DFT results

Ga6NP2As3 (C2), neutral Ga antisite on the As site (Ga(As)) (site 1 of 3), 36-atom cell, from the pure elements | hybrid DFT (HSE06) (remark: doubtful: it includes the strain energy of another functional's geometry) | defect formation energy 2.59 eV
NaTi2O4 (Fd-3m), neutral Na vacancy (V(Na)), 28-atom cell, from the pure elements | DFT (PBEsol) | defect formation energy 1.64 eV